First-principles data

Within MN15-L, AlBNP [C2/m] (at 15 GPa) is found to have a calculated lowest direct band-gap energy E_dir of 1.807 eV.
Within optPBE-vdW, Ti6NiAl [Pm-3] is found to have a density of states N(E) averaged over approximately EF ± 0.2 eV of 1.444 states/eV per atom.
CuCNS [P63mc] was studied in r2SCAN meta-GGA, where its ΔHf equals 0.08 eV/atom.
Within DFT-LDA, Ba3ZrTi2O9 [Pmm2, No. 25] (remark: doubtful) is found to have a harmonic average of the effective mass of holes over crystal directions of 1.253 m_0.
Within r2SCAN+rVV10, VHf3S4Te4 [P3m1] (+2.4% shear strain between [11-20] and [0001]) is found to have a shear stress of 0.156 GPa.
CH5NO2 [Pc, No. 7] (at 2 GPa) was studied in MACE-MPA-0+D3(BJ) (machine-learned potential), where its V/N equals 8.1 Å^3/atom.
Within DFT (PBEsol), Ta2VWN4 [P3m1, No. 156] (under biaxial strain of -1.2% in the (0001) plane) is found to have a V/N of 9.7 Å^3/atom.
Within rVV10, CS2 [R-3c, No. 167] (at 1 GPa) is found to have an effective mass of electrons of 1.65 m_0.